DFT results

When an O atom (bonded to 2 In and 1 Ga; 3.53 Å from the defect) at interstitial H (charge -1; as a hydroxyl; nearest metals Ga at 2.4 Å, In at 2.5 Å, In at 2.6 Å, Ga at 2.6 Å and Ga at 2.8 Å) in indium gallium oxide (amorphous, 1 In per 1 Ga) is calculated with r²SCAN (remark: such values missed their lab check; a learned potential made the glass; it may ionize in a larger cell; metals trap two of the electrons, and in HSE06 such forms are almost never as stable as charge +1; includes a lasting rearrangement of the glass), the electric quadrupole coupling constant C_Q of the O-17 nucleus is 5.61 MHz and the η (EFG) is 0.17. We ran r²SCAN on an O atom (bonded to 4 Zn; 3.73 Å from the defect) at an O vacancy with one H 3.6 Å away (charge -1; as H on metal; the missing O was bonded to 1 In and 3 Zn; the metals nearest to the vacant site are In at 2.0 Å, Zn at 2.1 Å, In at 2.4 Å, In at 2.6 Å and Zn at 3.1 Å) in indium zinc oxide (amorphous, 1 In per 1 Zn) (remark: such values missed their lab check; a learned potential made the glass; it may ionize in a larger cell; metals trap two of the electrons, and in HSE06 such forms are almost never as stable as charge +1) and found that its electric quadrupole coupling constant C_Q of the O-17 nucleus is 2.59 MHz and its η (EFG) is 0.48. When an O atom (bonded to 3 Ga; 3.92 Å from the defect) at an O vacancy holding one H (charge -1; as H on metal; the missing O was bonded to 1 In and 2 Ga; nearest metals Ga at 1.9 Å, Ga at 1.9 Å, Zn at 3.0 Å, Ga at 3.1 Å and Ga at 3.2 Å) in In-Ga-Zn oxide (amorphous, 1:2:1 metal atomic ratio) is calculated with r²SCAN (remark: such values missed their lab check; a learned potential made the glass; it may ionize in a larger cell; metals trap two of the electrons, and in HSE06 such forms are almost never as stable as charge +1; includes a lasting rearrangement of the glass), the electric quadrupole coupling constant C_Q of the O-17 nucleus is 4.89 MHz and the η (EFG) is 0.68. We ran r²SCAN on an O atom (bonded to 1 In and 2 Ga; 2.91 Å from the defect) at an O vacancy (charge 0; the missing O was bonded to 2 In and 2 Ga; nearest metals Ga at 1.6 Å, In at 2.1 Å, Ga at 2.2 Å, In at 2.4 Å and Ga at 3.4 Å) in indium gallium oxide (amorphous, 2 In per 1 Ga) (remark: such values missed their lab check; a learned potential made the glass; the structure isn't a minimum in HSE06) and found that its electric quadrupole coupling constant C_Q of the O-17 nucleus is 6.28 MHz and its η (EFG) is 0.40. When an O atom (bonded to 2 Ga and 1 Zn at 1.84 to 1.96 Å) in amorphous Ga-Zn oxide (Ga:Zn = 2:1) (defect-free, quenched sample 5) is calculated with LAK on r2SCAN geometries (remark: such values missed their lab check; a learned potential made the glass), the electric quadrupole coupling constant C_Q of the O-17 nucleus is 4.86 MHz. When an O atom (bonded to 2 In and 2 Ga; 2.90 Å from the defect) at an O vacancy (charge +2; the missing O was bonded to 4 In; nearest metals In at 2.5 Å, In at 2.6 Å, In at 2.7 Å, In at 2.8 Å and Ga at 2.9 Å) in indium gallium oxide (amorphous, 3 In per 1 Ga) is calculated with r²SCAN (remark: such values missed their lab check; a learned potential made the glass), the electric quadrupole coupling constant C_Q of the O-17 nucleus is 2.70 MHz and the η (EFG) is 0.11. When an O atom (bonded to 2 Ga and 1 Zn; 2.68 Å from the defect) at interstitial H (charge -1; as a hydroxyl; nearest metals Zn at 2.4 Å, Ga at 2.4 Å, Zn at 2.4 Å, Zn at 2.6 Å and Ga at 3.2 Å) in gallium zinc oxide (amorphous, 1 Ga per 1 Zn) is calculated with HSE06 on r2SCAN geometries (remark: such values missed their lab check; a learned potential made the glass; metals trap two of the electrons; includes a lasting rearrangement of the glass), the electric quadrupole coupling constant C_Q of the O-17 nucleus is 5.28 MHz. When an O atom (bonded to 3 Ga; 2.62 Å from the defect) at an O vacancy holding one H (charge -1; as H on metal; the missing O was bonded to 3 Ga; nearest metals Ga at 1.8 Å, Ga at 1.8 Å, Ga at 2.0 Å, Ga at 3.3 Å and Ga at 3.6 Å) in indium gallium oxide (amorphous, 1 In per 5 Ga) is calculated with LAK on r2SCAN geometries (remark: such values missed their lab check; a learned potential made the glass; metals trap two of the electrons, and in HSE06 such forms are almost never as stable as charge +1), the electric quadrupole coupling constant C_Q of the O-17 nucleus is 4.89 MHz.